Computed values

tetragonal TaNbS5 (tantalum niobium sulfide) (I4mm) was studied in LDA, where its E_form equals -0.62 eV/atom.